DFT results

Zr4Ta2SiC4 (C2/m)
functional: BEEF-vdW
formation energy from the elements: -0.59 eV atom⁻¹